Computed values

## NiCo₄Sc₅ (P4/mmm, no. 123), [100] axis strained uniaxially by +0.8%
GGA-PBEsol results
remark: without LO-TO splitting
highest optical phonon frequency at Γ: 310 cm-1

## Pt5Ag3 (R-3m)
EAM (force field) results
V/N: 15.1 Å3/atom

## Y2PdGa (Amm2)
GGA-PBEsol results
resistivity ρ at 300 K: 106.7 μΩ-cm

## SnBa₅S₆ (C2/m, no. 12)
PET-MAD-S 1.6 (machine-learned potential) results
ΔH_f: -2.11 eV/atom

## TaZr₂SiC₄ (P3m1, no. 156), +3% biaxial strain in (112̄0), no Poisson relaxation
GGA-PBEsol results
lowest ω_opt(Γ) (< 0 if imaginary): 56.33 cm-1

## SnCs₂I₃Br (I4mm, no. 107)
DFT-LDA results
remark: doubtful
lowest ω_opt(Γ) (< 0 if imaginary): -25.26 cm-1

## Fe₃LaSr₂O₉ (P3̄m1, no. 164)
vdW-DF-C09 results
density of states N(E) averaged over approximately E_F ± 0.4 eV: 0.328 states/eV per atom
spin polarisation of the electronic states near the Fermi level: -47.38 %
max. atomic spin moment m_s: 2.740 μB
expt.: Fe3LaSr2O9 (phase not stated): ordered moment 2.8 μB (for Fe, Fe5+ site, charge-ordered state, approximate, neutron diffraction)

## BaSrF2 (R-3m), +3% biaxial strain in the (0001) plane
HSE12s results
strain energy per atom: 10.41 meV/atom
mean in-plane normal stress in the tension-positive convention: 1.881 GPa

## Cs₂H₂S (C2/c, no. 15)
PET-MAD-S 1.6 (machine-learned potential) results
remark: without LO-TO splitting
highest optical phonon frequency at Γ: 4381 cm-1

## SnGa₄Sb₂Se (I4̄2m, no. 121)
r2SCAN meta-GGA results
lowest ω_opt(Γ) (< 0 if imaginary): 57.38 cm-1

## Pd₂MgSr (R3̄m, no. 166)
r2SCAN meta-GGA results
ΔH_f: -0.60 eV/atom

## ordered WGe₀.₅Si₁.₅ (P4mm, no. 99)
r2SCAN meta-GGA results
ρ_0 × λ (∥ c): 44.34 10⁻¹⁶ Ω m²

## ZrTiSi4 (Amm2)
TM results
ΔH_f: -0.76 eV/atom

## Pt3Al (Pm-3m), -3.6% biaxial strain in the (001) plane, other dimensions held
HSE06 hybrid DFT results
lowest ω_opt(Γ) (< 0 if imaginary): 125.3 cm-1

## AlCdF₆ (R3̄, no. 148)
GGA-PBEsol results
ΔH_f: -2.50 eV/atom

## Ca5Se4Te (I4/m), -2% biaxial strain in the (001) plane
HSE06 hybrid DFT results
computed min. direct gap: 3.288 eV

## LaCsSe₂O₈ (P3̄m1, no. 164)
PBE0 results
computed energy gap: 6.95 eV

## Ta₂CN (P3m1, no. 156), -3% biaxial strain parallel to (0001)
HSE06 hybrid DFT results
density of states N(E) averaged over approximately E_F ± 0.2 eV: 0.439 states/eV per atom
mean magnitude of the group velocity on the Fermi surface: 4.513 10⁵ m/s
strain energy per atom: 26.26 meV/atom
mean in-plane normal stress in the tension-positive convention: -10.86 GPa

## CaLa2ZrO6 (R3)
DD-RSH-CAM results
computed min. direct gap: 7.506 eV

## AlCuNiZr (F4̄3m, no. 216), +1.5% biaxial strain in (001), no Poisson relaxation
GGA-PBEsol results
remark: without LO-TO splitting
highest optical phonon frequency at Γ: 271 cm-1

## Ga₂AlMo₃Sb₃ (Fmm2, no. 42)
HISS results
V/N: 16.7 Å3/atom

## CaO₄ (P2/m, no. 10)
rVV10 results
B_0: 50 GPa

## BiAgBaSe₃ (P2₁/m, no. 11)
DFT-LDA results
computed energy gap: 0.45 eV

## WNa₃O₃F₃ (R3, no. 146)
GGA-PBEsol results
ε_∞ (isotropic average): 2.489
orientationally averaged refractive index in the long-wavelength limit: 1.578
signed birefringence (n_ε − n_ω): -0.084

## ordered MgSe₀.₂S₀.₄Te₀.₄ (Imm2, no. 44)
r2SCAN meta-GGA results
hole effective mass (harmonic mean over directions): 0.571 mₑ
maximum phonon frequency at Γ (simulation cell): 362.1 cm-1
mixing enthalpy with respect to Imm2 Mg₅Se₃Te₂ and Imm2 Mg₅S₃Te₂: 1.101 meV/atom

## Ti₂Hf₂CN₃ (P4mm, no. 99)
r2SCAN meta-GGA results
phonon-limited basal-plane resistivity at 300 K: 19.29 μΩ-cm
phonon contribution to the c-axis resistivity at 300 K: 169.0 μΩ-cm
λ_ep: 0.596
mean free path of electrons at 300 K: 4.282 nm

## AgLi₃Y₂Ba₂ (I4mm, no. 107)
GGA-PBEsol results
density of states N(E) averaged over approximately E_F ± 0.4 eV: 1.079 states/eV per atom
G_Hill: 12.11 GPa
Young's modulus (Voigt–Reuss–Hill average): 30.86 GPa
maximum phonon frequency at Γ (simulation cell): 291.1 cm-1
mixing enthalpy with respect to P4/mmm BaYAg₂ and P4/mmm BaYLi₂: -15.15 meV/atom
Poisson's ratio (Hill): 0.274

## BaCaZnCd (F-43m), on the lattice of BaCaZnIn
GGA-PBEsol results
mean free path of electrons at 300 K: 3.979 nm

## Sr3Zn (P4/mmm)
r2SCAN meta-GGA results
ΔH_f: -0.08 eV/atom

## ScRbCs₂F₆ (Fm3̄m, no. 225), lattice fixed to that of Cs₂RbAlF₆
GGA-PBEsol results
static dielectric constant: 9.8

## AlRhTa (Imma, no. 74), lattice fixed to that of TaCuAl
HSE06 hybrid DFT results
remark: without LO-TO splitting
highest optical phonon frequency at Γ: 524 cm-1

## tetradymite (Bi2Te2S) (R-3m), -3% uniaxial strain along [11-20]
rVV10 results
lowest ω_opt(Γ) (< 0 if imaginary): 35.06 cm-1